Calculations on Ge5SSe2Te2 [R-3m, No. 166] with PET-OMat-S (machine-learned potential) yield an atomic volume of 23.9 Å³ per atom.

With r2SCAN+SOC, we obtain for WGeSi [Cmmm] an atomic volume of 14.2 Å³ per atom.